reaction MoH2(Cp)* → MoH(Cp)* + H* on Mo(110)
functional: rev-vdW-DF2
remark: this method puts whole depositions too far uphill
reaction energy (each species adsorbed separately): -0.16 eV

OBO* → BO* + O* on Ru(10-15)
functional: RPBE//rev-vdW-DF2
remark: not checked against measurements
reaction energy (each species adsorbed separately): -0.29 eV